Computed values

At the PBE level, ordered Al0.75In0.25Sb in Pm-3m (remark: doubtful: it includes the strain energy of another functional's geometry) shows a ΔE_mix vs. Fm-3m InSb and Fm-3m AlSb of 29.69 meV per atom.